DFT results

La2Ir3AuSb4 (P-4m2) was studied in r²SCAN, where its plasma frequency equals 3.77 eV, its rms Fermi velocity ⟨v_F²⟩^(1/2) equals 5.41 ×10⁵ m/s, its figure of merit ρ0λ equals 19.9 ×10⁻¹⁶ Ω m², its minimum plasma energy ħω_p equals 2.12 eV, its maximum plasma frequency equals 4.37 eV and its best-axis ρλ equals 15.0 ×10⁻¹⁶ Ω m².
HfPd₆Ga (P4/mmm, No. 123) was studied in r²SCAN, where its real part of the dielectric function at 633 nm equals 10 and its imaginary dielectric function ε2(633 nm) equals 30.
SnSiTe3 (P-31m) was studied in r2SCAN+rVV10 (remark: metallic, and in good metals electrons carry most of the heat), where its K/μ equals 2.12, its longitudinal wave speed cL equals 2.75 km/s, its vt equals 1.48 km/s, its Debye velocity equals 1.65 km/s, its Debye temperature (ΘD) equals 156 K and its minimum lattice contribution to the thermal conductivity equals 0.32 W/(m K).
Within r²SCAN, Sc₃Ni₈Ag (R3m, No. 160) is found to have a theoretical Eg of 0.00 eV.
C₁₁H₁₁CuNO₇ (P1̄, No. 2) was studied in r2SCAN+rVV10 shifted to the HSE06 gap, where its direct absorption onset at α = 1 μm⁻¹ equals 3.55 eV, its theoretical energy difference ΔE (absorption onset minus band gap) equals 0.18 eV, its direct absorption onset at α = 10 μm⁻¹ equals 4.26 eV, its absorption coefficient at 589 nm from direct transitions equals 0.00 per μm and its ideal solar conversion efficiency of a 0.5 micron thick PV cell without phonon-assisted absorption equals 0.9 %.
Within HSE, Y₂ZnS₄ (Fd3̄m, No. 227) is found to have a theoretical Eg of 1.64 eV.
RbCoZrS3 (P21/m) was studied in r²SCAN, where its mean net atomic charge of Rb from Bader analysis equals 0.83 e, its mean net atomic charge of Co from Bader analysis equals 0.57 e, its mean net atomic charge of Zr from Bader analysis equals 2.11 e and its mean net atomic charge of S from Bader analysis equals -1.17 e.
Within r2SCAN+rVV10, C12H10BiCl3N2 (P-1) is found to have a me* (4° from [100]) of 1.9 m_e, a conduction-band effective mass at 7° from [11̄1̄] of 5.3 m_e and a conduction-band effective mass at 11° from [011̄] of 7.7 m_e.
Within r2SCAN+rVV10, RbAgSnCl₆ (P3̄1c, No. 163) is found to have a theoretical Eg of 2.24 eV.
Within r2SCAN+rVV10, C₁₂H₁₈N₈O₂ (P1̄, No. 2) is found to have an effective mass of holes in a direction inclined at 14° to [111̄] of 4.8 m_e, an effective mass of holes in a direction inclined at 25° to [011] of 9.4 m_e and an effective mass of holes in a direction inclined at 12° to [101] of 18 m_e.
Within r²SCAN, RbKNaF₄ (Cmc2₁, No. 36) is found to have an energy above the convex hull of 77 meV per atom, a cohesive energy of the solid of 3.36 eV/atom and a density ρ of 2.94 g/cc.
Cs₄Fe₂O₅ (C2/c, No. 15) was studied in r2SCAN+U, where its m* of holes at 8° from the normal to (100) equals 11 m_e, its hole eff. mass (8° from c) equals 14 m_e and its hole effective mass along b equals 25 m_e.
Within r²SCAN, Ac3AgHg2 (Cmmm) is found to have a mean net atomic charge of Ac from Bader analysis of 1.44 e, a mean net atomic charge of Ag from Bader analysis of -1.40 e and a mean net atomic charge of Hg from Bader analysis of -1.46 e.
BaAg₂(CO₃)₂ (P3̄, No. 147) was studied in r2SCAN+rVV10, where its 4d orbital population per Ag atom (occupied states) equals 9.9, its Ag 4d-band center vs. VBM (occupied states) equals -1.78 eV, its 5p orbital population per Ba atom (occupied states) equals 5.9, its Ba 5p-band center vs. VBM (occupied states) equals -11.10 eV, its 2p orbital population per C atom (occupied states) equals 1.4 and its C 2p-band center vs. VBM (occupied states) equals -6.48 eV.
Within r²SCAN, RbPuO(PO₄) (C2/c, No. 15) is found to have an energy above the convex hull of 67 meV per atom, a cohesive energy of the solid of 5.52 eV/atom, a density ρ of 5.76 g/cc and an energy of formation including the spin-orbit interaction of -2.840 eV/atom.
BaTeS₃ (Pnma, No. 62) was studied in r2SCAN+rVV10, where its electron DOS mass mde equals 2.4 m_e, its conduction band effective density of states Nc at 300 K equals 9.2e+19 cm⁻³, its gap to the next-higher conduction band equals 0.00 eV, its hole eff. mass equals 1.2 m_e, its density of states effective mass of holes equals 2.8 m_e and its effective density of states for holes at T = 300 K equals 1.2e+20 cm⁻³.